First-principles data

Calculations on intermetallic Rh<sub>2</sub>Ni<sub>3</sub> (space group Immm, #71) with DFT (LDA) (remark: doubtful: it includes the strain energy of another functional's geometry) yield an enthalpy of formation of 0.1 eV per atom.
With TPSSh, we obtain for the magnesium mercury lead selenide MgHg<sub>2</sub>Pb<sub>2</sub>Se<sub>5</sub> (space group I-4m2, #119) a calculated E<sub>gap</sub> of 1.3 eV.
With PET-OMat-S (machine-learned potential), we obtain for PtNi2Cu3 (space group Amm2) a polycrystalline shear modulus in the Voigt-Reuss-Hill approximation of 65.14 GPa, a Young's modulus (Voigt–Reuss–Hill average) of 174.1 GPa, a ν<sub>VRH</sub> of 0.337, a polycrystalline longitudinal elastic wave velocity v<sub>l</sub> of 4.809 km s⁻¹, a v<sub>t</sub> (polycrystal) of 2.387 km s⁻¹ and a Debye temperature (elastic) of 346.6 K.
With DFT-PBEsol, we obtain for Nb3CrC3 (space group R3m) an average volume per atom of 11 A^3/atom.
With DFT (r2SCAN), we obtain for Au<sub>2</sub>ScAsSe<sub>4</sub> (space group I-4, #82) an enthalpy of formation of -0.4 eV per atom.
With hybrid DFT (HSE06), we obtain for ilmenite ZnSnO<sub>3</sub> (shear strain of +2.25% between the [11-20] and [0001] directions) a photon energy at which the absorption coefficient reaches 10 μm⁻¹ of 4.552 eV, an optical reflectance for 589 nm light of 10.59 %, an optical constant n at 589 nm of 1.965, an extinction coefficient at 589 nm of 0.000, an optical constant n at 193 nm of 2.164 and an extinction coefficient at 193 nm of 0.414.
Calculations on CaLaSeS (space group P4mm) with HISS yield a calculated E<sub>gap</sub> of 0.0 eV.
With DFT (r2SCAN), we obtain for MnCu7 (space group I4/mmm) a magnetization M of 0.0 μ_B/atom.
Calculations on intermetallic Zr<sub>2</sub>Zn<sub>3</sub>Al<sub>3</sub> (space group Pmmm, #47) (+1.5% biaxial strain parallel to (100), zero out-of-plane strain) with DFT (r2SCAN) yield a calculated E<sub>gap</sub> of 0.0 eV.
With DFT (r2SCAN), we obtain for La<sub>4</sub>FeCuCo<sub>2</sub>Ge<sub>8</sub> (space group Cm, #8) (ε<sub>biax</sub> = -3% in the (001) plane) a lattice parameter a of 8.406 Å, a lattice constant b of 8.232 Å, a c of 8.925 Å, a density of 7.601 g/cm^3, a ⟨d<sub>NN</sub>⟩ of 2.554 Å and a smallest first-neighbour distance of lanthanum of 3.122 Å.
With DFT (r2SCAN), we obtain for NbSi<sub>2</sub>C<sub>3</sub> (space group P3m1, #156) (at 6 gigapascals) a lattice parameter a of 3.126 Å, a c of 15.98 Å, a density of 4.546 g/cm^3, a ⟨d<sub>NN</sub>⟩ of 1.922 Å, a smallest first-neighbour distance of carbon of 1.870 Å and a maximum distance from C to its first-shell neighbors of 2.055 Å.
With MACE-MPA-0 (machine-learned potential), we obtain for intermetallic FePt<sub>2</sub>Ni (space group P4/mmm, #123) (uniaxial strain ∥ [100]: -0.5%) an average volume per atom of 14 A^3/atom.
With PET-MAD-S 1.6 (machine-learned potential), we obtain for BaLuTe<sub>2</sub>H (space group P4/mmm, #123) a min. optical phonon freq. at Γ (imag. as negative) of 47.60 cm^-1.
Calculations on intermetallic Ni<sub>2</sub>TaAl (space group P4/mmm, #123) with RPA@r²SCAN yield an enthalpy of formation of -0.4 eV per atom.
Calculations on CH<sub>6</sub>BF<sub>4</sub>N<sub>3</sub> (space group R3m, #160) (at 2 gigapascals) with r²SCAN+D3(BJ) yield a hole effective mass (harmonic mean over directions) of 3.092 m_0.
Calculations on In<sub>2</sub>AlPAs<sub>2</sub> (space group Pm, #6) (uniaxial strain ∥ [001]: +2%) with r²SCAN-L yield a calculated direct gap E<sub>g</sub>,dir of 0.584 eV.
Calculations on the cadmium zinc telluride Cd<sub>5</sub>Zn<sub>2</sub>Te<sub>7</sub> (space group R3m, #160) with hybrid DFT (HSE06) yield an enthalpy of formation of -0.6 eV per atom.
With MACE-MPA-0 (machine-learned potential), we obtain for the yttrium scandium bismuth oxide Y<sub>3</sub>ScBi<sub>4</sub>O<sub>12</sub> (space group Pm, #6) (remark: without LO-TO splitting) a highest phonon wavenumber at q = 0 (without LO–TO splitting) of 562 cm^-1.
Calculations on InAl<sub>5</sub>As<sub>3</sub>P<sub>3</sub> (space group P3m1, #156) with DFT-PBEsol yield an average volume per atom of 22 A^3/atom.
Calculations on La<sub>3</sub>Ag<sub>3</sub>Si<sub>2</sub>Ge (space group P-62m, #189) with DFT-PBEsol yield an enthalpy of formation of -0.6 eV per atom.
Calculations on C<sub>6</sub>H<sub>18</sub>Cr<sub>2</sub>N<sub>12</sub> (space group R-3, #148) (uniaxial strain ∥ [1-100]: -1.6%) with r²SCAN+rVV10 (remark: doubtful) yield an electron effective mass of 3.95 m_0.
Calculations on Nb5B6 (space group Cmmm) with mBEEF yield a near-Fermi-level density of states (DOS, window half-width ≈ 0.4 eV) of 0.276 states/eV per atom.
Calculations on gamma-CuI (space group F-43m) with DFT-PBEsol yield a ν<sub>VRH</sub> of 0.353, a polycrystalline longitudinal elastic wave velocity v<sub>l</sub> of 3.422 km s⁻¹, a v<sub>t</sub> (polycrystal) of 1.630 km s⁻¹ and a Debye temperature (elastic) of 182.7 K. In the lab, it shows a longitudinal speed of sound of 2.797 km/s (zincblende, single crystal, 300 K, Hill average of single-crystal constants, ultrasonic pulse) and a Debye temperature of 181 K (zincblende).
With AM05, we obtain for Ca3GeO5 (space group P-43m) (on the lattice of Sr3GeO5) a calculated E<sub>gap</sub> of 2.3 eV.